Computed values

| formula | symmetry | system | functional | remark | result |
|---|---|---|---|---|---|
| GeSb4S7 | P21/m | N on S's site, site 2e at 0.26 0.25 0.46 | HSE06 hybrid DFT | - | (-/+) level relative to the valence band maximum 0.62 eV; (-/+) level's depth below the conduction band minimum 1.00 eV |
| huntite-type YAl3(BO3)4 | - | Zr substituting for Y | r²SCAN with HSE06 band edges | - | (3-/2-) level relative to the valence band maximum 7.21 eV; (3-/2-) level's depth below the conduction band minimum 0.15 eV |
| HP2-SiS2 | P2_1/c | Si vacancy, crystallographic site 4e, x/a = 0.06, y/b = 0.14, z/c = 0.34 | r²SCAN with HSE06 band edges | - | (+/2+) level relative to the valence band maximum 0.70 eV; (+/2+) level's depth below the conduction band minimum 3.17 eV; (0/+) level relative to the valence band maximum 1.00 eV; (0/+) level's depth below the conduction band minimum 2.86 eV; (2-/0) level relative to the valence band maximum 2.75 eV; (2-/0) level's depth below the conduction band minimum 1.12 eV |
| CuCdGaS3 | Cm | In substituting for Cd | r²SCAN with HSE06 band edges | - | (0/+) level relative to the valence band maximum 1.39 eV; (0/+) level's depth below the conduction band minimum 0.02 eV |
| Ag2Ga2SeS3 | C2 | Se vacancy | r²SCAN with HSE06 band edges | - | (0/2+) level relative to the valence band maximum 0.70 eV; (0/2+) level's depth below the conduction band minimum 1.33 eV; (-/0) level relative to the valence band maximum 1.46 eV; (-/0) level's depth below the conduction band minimum 0.57 eV; (2-/-) level relative to the valence band maximum 1.92 eV; (2-/-) level's depth below the conduction band minimum 0.11 eV |
| c-Si | - | substitutional Bi atom paired with a Cl interstitial | r2SCAN meta-GGA | Bi_Si–Cl_i(+2) is lower with its parts further apart | (0/2+) level relative to the valence band maximum 0.33 eV |
| InSiS3 | C2/m | As on S's site, site 4i at 0.43 0 0.74 | HSE06 hybrid DFT | further charges may be stable | (+/3+) level relative to the valence band maximum 0.08 eV; (+/3+) level's depth below the conduction band minimum 2.21 eV; (-/+) level relative to the valence band maximum 0.83 eV; (-/+) level's depth below the conduction band minimum 1.46 eV |
| BaAg2SnSe4 | I222 | N substituting for Se | DD-RSH-CAM | - | (-/0) level relative to the valence band maximum 0.03 eV; (-/0) level's depth below the conduction band minimum 1.26 eV |
| Ag2AlBSe4 | I-4 | B vacancy | HSE06 hybrid DFT | - | (-/0) level relative to the valence band maximum 0.59 eV; (-/0) level's depth below the conduction band minimum 1.77 eV; (2-/-) level relative to the valence band maximum 1.14 eV; (2-/-) level's depth below the conduction band minimum 1.22 eV; (3-/2-) level relative to the valence band maximum 1.35 eV; (3-/2-) level's depth below the conduction band minimum 1.01 eV |
| B4C | Cm | C vacancy, at (0.2, 0, 0.99), Wyckoff 2a | r²SCAN with HSE06 band edges | - | (2-/-) level relative to the valence band maximum 0.53 eV; (2-/-) level's depth below the conduction band minimum 3.27 eV |
| GaAlTe3 | Cc | Mg substituting for Ga | r²SCAN+rVV10 with HSE06 band edges | - | (-/0) level relative to the valence band maximum 0.04 eV; (-/0) level's depth below the conduction band minimum 1.36 eV |
| Al2CS | I-42d | S-on-Al antisite | DD-RSH-CAM | - | (2+/3+) level relative to the valence band maximum 0.17 eV; (2+/3+) level's depth below the conduction band minimum 2.74 eV; (+/2+) level relative to the valence band maximum 0.43 eV; (+/2+) level's depth below the conduction band minimum 2.48 eV; (0/+) level relative to the valence band maximum 1.20 eV; (0/+) level's depth below the conduction band minimum 1.71 eV |